First-principles data

r2SCAN predicts that a (010)-oriented surface of Cs2TiO3 (cesium metatitanate) in Cmce has a surface energy σ of 0.15 J/m^2.
r2SCAN gives the (011) surface of LaMg7Al5 in Imm2 a surface energy σ of 0.90 J/m^2.
PBEsol predicts that a (201)-oriented surface of HoScHg in Pnma has a surface energy σ of 1.34 J/m^2.
r2SCAN predicts that the (100) surface of La6Ni6P17 in I-43m (no spin) has a surface energy σ of 1.16 J/m^2.
r2SCAN+rVV10 predicts that a (11-23)-oriented surface of Hg5Bi2 in R-3m has a surface energy σ of 0.45 J/m^2.
r2SCAN gives the (100) surface of Mn3Al22C14 in P2/c a surface energy σ of 1.22 J/m^2.
r2SCAN predicts that a (110)-oriented surface of Ba8In8O19 in Cm has a surface energy σ of 0.95 J/m^2.
r2SCAN predicts that a (01-1)-oriented surface of Ac2Ge2O7 in P-1 has a surface energy σ of 0.91 J/m^2.
r2SCAN predicts that a (100)-oriented surface of Ag2CdGeO4 in I-4 (remark: perhaps lowered by a distortion) has a surface energy σ of 0.58 J/m^2.
r2SCAN predicts that the (101) surface of ZnScGaS4 in I-4 has a surface energy σ of 0.47 J/m^2.
r2SCAN predicts that a (001)-oriented surface of Ti2PoO6 in Pnma has a surface energy σ of 0.91 J/m^2.
r2SCAN gives a (01-1)-oriented surface of Cu12Al4Ge3SiS20 in P1 (remark: may be polar) a surface energy σ of 0.52 J/m^2.
r2SCAN predicts that a (11-1)-oriented surface of BiScO4 in P2/c has a surface energy σ of 1.18 J/m^2.
r2SCAN+rVV10 predicts that a (001)-oriented surface of Sc2SbTe in P4/mmm has a surface energy σ of 0.64 J/m^2.
r2SCAN+rVV10 gives a (2-1-13)-oriented surface of NaLiSn2Br3Cl3 in R3 a surface energy σ of 0.23 J/m^2.
r2SCAN predicts that the (60-1) surface of Sr2GeI2 in C2/m has a surface energy σ of 0.29 J/m^2.
r2SCAN+rVV10 gives the (100) surface of Sb2OSe2 in C2/m a surface energy σ of 0.22 J/m^2.
r2SCAN gives a (0001)-oriented surface of Ga9Al3O17 in R3m (remark: may be polar) a surface energy σ of 0.85 J/m^2.
r2SCAN gives the (11-21) surface of YSF in P-6m2 a surface energy σ of 0.86 J/m^2.
r2SCAN+rVV10 predicts that a (01-12)-oriented surface of rhombohedral cesium lead fluoride has a surface energy σ of 0.21 J/m^2.
r2SCAN gives a (211)-oriented surface of LaPd3Se4 in Pm-3n a surface energy σ of 0.67 J/m^2.
r2SCAN predicts that the (011) surface of VMn2Co3Ge3 in Pnma has a surface energy σ of 1.70 J/m^2.
r2SCAN+rVV10 gives the (100) surface of Sr4Sb2Te in I-42d (another cut) (remark: may be polar) a surface energy σ of 0.86 J/m^2.
r2SCAN predicts that a (021)-oriented surface of Hf2TiPt3Zn3 in Cmcm has a surface energy σ of 1.78 J/m^2.
r2SCAN+rVV10 predicts that a (031)-oriented surface of AlGe8Sb in Imm2 (remark: may be polar) has a surface energy σ of 1.16 J/m^2.
r2SCAN+rVV10 gives a (010)-oriented surface of Cs6Ta5ReOCl4F30 in P1 a surface energy σ of 0.12 J/m^2.
r2SCAN gives a (110)-oriented surface of ZnAl2GeN4 in I-42m a surface energy σ of 2.26 J/m^2.
r2SCAN predicts that a (01-15)-oriented surface of Cs2BaW2O8 in R-3m has a surface energy σ of 0.29 J/m^2.
r2SCAN predicts that a (010)-oriented surface of CaNb2O6 (calcium metaniobate) in Pbcn has a surface energy σ of 0.92 J/m^2.
r2SCAN gives a (01-13)-oriented surface of MgBeBN in P-3m1 a surface energy σ of 1.66 J/m^2.
r2SCAN+rVV10 predicts that the (11-1) surface of BiTeSe3 in P21/m (remark: perhaps lowered by a distortion) has a surface energy σ of 0.20 J/m^2.
r2SCAN predicts that a (01-12)-oriented surface of MgBe3B2N2 in R3m has a surface energy σ of 1.86 J/m^2.